Calculated properties

Q: What does r²SCAN give for a Co-on-Cu substitution (Co<sub>Cu</sub>) in CuNi<sub>9</sub>Nb<sub>2</sub> (P4/mmm) (site fraction 1/4)?
A: The length of lattice vector a is 3.610 Å, the length of lattice vector c is 10.68 Å, the average distance from the dopant site to its 12 nearest neighbors is 2.504 Å and the per-atom volume change ΔV/V<sub>0</sub> is 0.056 %.